DFT results

We ran DFT-PBE on Al substituting for Si (site 1 of 5) in SnSi5C6 (space group P3m1) (1 in 15) and found that its substitution energy is 1.0 eV.
When Zn substituting for Ga in InGaS2 (space group P-6m2) (1 in 8) is calculated with PBE+D3(BJ) (remark: doubtful), the substitution energy is 0.7 eV.